DFT results

DFT (r2SCAN) run on In2O3 (Ia-3) with S on 4.17% of the O sites (1.9×10²¹ cm⁻³), periodic array of neutral dopants, at the undoped r2SCAN lattice, no spin-orbit coupling (remark: the same calculation in HSE06 missed its lab check; other states lie between the host-like edges) finished: theoretical change in the band gap on doping (between the host-like band edges) = 0.165 eV